an uncharged 180° domain wall in an NbOI2-type monolayer of NbOClBr (Cl and Br on alternate bridges, with the metals paired across Cl), started between two pairs of chains, two walls per 2 cells; GGA-PBEsol (remark: not checked against measurements; the wall may be at a saddle, and functionals differ widely); wall energy (negative if stripes are preferred): 0.26 meV/Å; peak polar displacement between the walls as a share of the uniform layer's: 0.99